DFT results

r2SCAN+rVV10 on rev-vdW-DF2 geometries gives an ordered monolayer of the alcohol C18H38O (R-OH → RO* + H*, R = octadecyl, H* on a surface anion) on clean (111) facet of Cu2O (4.84 molecules/nm², 3 per cell) (remark: not checked against measurements; a non-stoichiometric surface may be more stable; not every molecule is bonded to the surface; protons moved, so the layer isn't quite the equation's product; includes a rearrangement of the surface) a reaction energy per molecule relative to the uncoated surface and gas-phase molecules (negative = favorable) of -2.56 eV. rev-vdW-DF2 gives an ordered monolayer of the amine C12H27N (R-NH2 → RNH2*, R = dodecyl) on unmodified cobalt (0001) (5.44 molecules/nm², 2 per cell) (remark: not checked against measurements) a reaction energy per molecule relative to the uncoated surface and gas-phase molecules (negative = favorable) of -1.63 eV, a SAM formation energy per area vs the unfunctionalized surface and gas-phase precursor (favorable when negative) of -8.8 eV/nm² and a substrate workfunction (WF) before SAM deposition of 5.23 eV. rev-vdW-DF2 predicts that an ordered monolayer of the thiol C12H26S (R-SH → RS* + H*, R = dodecyl, H* on a surface anion) on bare (0001) surface of α-Al2O3 (5.11 molecules/nm², 1 per cell) (remark: not checked against measurements) has a reaction energy per molecule relative to the uncoated surface and gas-phase molecules (negative = favorable) of -2.32 eV and a SAM formation energy per area vs the unfunctionalized surface and gas-phase precursor (favorable when negative) of -11.8 eV/nm². BEEF-vdW on rev-vdW-DF2 geometries predicts that an ordered monolayer of the phosphonic acid C6H7O3P (R-PO(OH)2 → RPO3H* + ½ H2, R = phenyl) on unmodified molybdenum (110) (4.09 molecules/nm², 2 per cell) (remark: not checked against measurements) has a reaction energy per molecule relative to the uncoated surface and gas-phase molecules (negative = favorable) of -2.57 eV and a substrate workfunction (WF) before SAM deposition of 4.79 eV. r2SCAN+rVV10 on rev-vdW-DF2 geometries predicts that an ordered monolayer of the thiol C11H24OS (R-SH → RS* + H*, R = 11-hydroxyundecyl, H* on a surface anion) on pristine (001) facet of monoclinic-phase WO3 (1.84 molecules/nm², 1 per cell) (remark: not checked against measurements; protons moved, so the layer isn't quite the equation's product) has a reaction energy per molecule relative to the uncoated surface and gas-phase molecules (negative = favorable) of -1.80 eV. r2SCAN+rVV10 on rev-vdW-DF2 geometries gives an ordered monolayer of the alkene C14H28 (Si-H* + R-CH=CH2 → Si-CH2CH2R*, R = dodecyl) on (111) face of Si with one Si–H bond per top-layer atom (3.13 molecules/nm², 2 per cell) (remark: not checked against measurements) a reaction energy per molecule relative to the uncoated surface and gas-phase molecules (negative = favorable) of -2.34 eV. BEEF-vdW on rev-vdW-DF2 geometries predicts that an ordered monolayer of the thiol C12H23F3S (R-SH → RS* + H*, R = 12,12,12-trifluorododecyl, H* on a surface anion) on TiO2 (anatase, (101) surface, no adsorbates) (3.45 molecules/nm², 2 per cell) (remark: not checked against measurements; protons moved, so the layer isn't quite the equation's product) has a reaction energy per molecule relative to the uncoated surface and gas-phase molecules (negative = favorable) of -1.41 eV. optB88-vdW on rev-vdW-DF2 geometries gives an ordered monolayer of the thiol C8H18S (R-SH → RS* + ½ H2, R = octyl) on clean (100) facet of TiN (3.2 molecules/nm², 2 per cell) (remark: not checked against measurements) a reaction energy per molecule relative to the uncoated surface and gas-phase molecules (negative = favorable) of -2.04 eV. optB88-vdW on rev-vdW-DF2 geometries gives an ordered monolayer of the carboxylic acid C13H23F3O2 (R-COOH → RCOO* + ½ H2, R = 12,12,12-trifluorododecyl) on bare Ru(0001) (3.17 molecules per nm², 1 per cell) (remark: not checked against measurements) a reaction energy per molecule relative to the uncoated surface and gas-phase molecules (negative = favorable) of -2.72 eV. rev-vdW-DF2 predicts that an ordered monolayer of the phosphonic acid C12H11O3P (R-PO(OH)2 → RPO3H* + ½ H2, R = biphenyl-4-yl) on unmodified tungsten (110) (4.72 molecules/nm², 2 per cell) (remark: not checked against measurements) has a reaction energy per molecule relative to the uncoated surface and gas-phase molecules (negative = favorable) of -3.60 eV, a SAM formation energy per area vs the unfunctionalized surface and gas-phase precursor (favorable when negative) of -17.0 eV/nm² and a substrate workfunction (WF) before SAM deposition of 5.07 eV. rev-vdW-DF2 predicts that an ordered monolayer of the carboxylic acid C13H23F3O2 (R-COOH → RCOO* + ½ H2, R = 12,12,12-trifluorododecyl) on unmodified copper (111) (4.55 molecules/nm², 1 per cell) (remark: not checked against measurements) has a reaction energy per molecule relative to the uncoated surface and gas-phase molecules (negative = favorable) of -1.57 eV, a SAM formation energy per area vs the unfunctionalized surface and gas-phase precursor (favorable when negative) of -7.1 eV/nm² and a substrate workfunction (WF) before SAM deposition of 5.08 eV. optB88-vdW on rev-vdW-DF2 geometries predicts that an ordered monolayer of the aminosilane C8H21NSi (O-H* + R-SiMe2(NMe2) → O-SiMe2R* + HNMe2, R = butyl) on (0001) face of α-quartz (SiO2) carrying 9.7 geminal silanol groups per square nanometre (1.95 molecules/nm², 2 per cell) (remark: not checked against measurements) has a reaction energy per molecule relative to the uncoated surface and gas-phase molecules (negative = favorable) of -1.07 eV. r2SCAN+rVV10 on rev-vdW-DF2 geometries predicts that an ordered monolayer of the amine C6H7N (R-NH2 → RNH2*, R = phenyl) on bare monoclinic HfO2(-111) (2.29 molecules per nm², 1 per cell) (remark: not checked against measurements) has a reaction energy per molecule relative to the uncoated surface and gas-phase molecules (negative = favorable) of -1.80 eV. rev-vdW-DF2 gives an ordered monolayer of the thiol C12H26S (R-SH → RS* + H*, R = dodecyl, H* on a surface anion) on bare rutile SnO2(110) (2.33 molecules per nm², 1 per cell) (remark: not checked against measurements; sensitive to the slab's thickness) a reaction energy per molecule relative to the uncoated surface and gas-phase molecules (negative = favorable) of -2.87 eV and a SAM formation energy per area vs the unfunctionalized surface and gas-phase precursor (favorable when negative) of -6.7 eV/nm². BEEF-vdW on rev-vdW-DF2 geometries predicts that an ordered monolayer of the thiol C11H25NS (R-SH → RS* + ½ H2, R = 11-aminoundecyl) on unmodified gold (111) (4.58 molecules/nm², 1 per cell) (remark: not checked against measurements; without the metal adatoms that real thiolates bind; without the herringbone reconstruction) has a reaction energy per molecule relative to the uncoated surface and gas-phase molecules (negative = favorable) of -0.86 eV. BEEF-vdW on rev-vdW-DF2 geometries gives an ordered monolayer of the thiol C4H10S (R-SH → RS* + H*, R = butyl, H* on a surface anion) on pristine (-111) facet of monoclinic-phase ZrO2 (4.51 molecules/nm², 2 per cell) (remark: not checked against measurements; protons moved, so the layer isn't quite the equation's product) a reaction energy per molecule relative to the uncoated surface and gas-phase molecules (negative = favorable) of -0.83 eV. optB88-vdW on rev-vdW-DF2 geometries gives an ordered monolayer of the thiol C12H10S (R-SH → RS* + ½ H2, R = biphenyl-4-yl) on unmodified platinum (111) (3.75 molecules/nm², 1 per cell) (remark: not checked against measurements) a reaction energy per molecule relative to the uncoated surface and gas-phase molecules (negative = favorable) of -2.28 eV. optB88-vdW on rev-vdW-DF2 geometries predicts that an ordered monolayer of the phosphonic acid C6H7O3P (R-PO(OH)2 → RPO3H* + ½ H2, R = phenyl) on unmodified tantalum (110) (3.72 molecules/nm², 2 per cell) (remark: not checked against measurements) has a reaction energy per molecule relative to the uncoated surface and gas-phase molecules (negative = favorable) of -3.58 eV.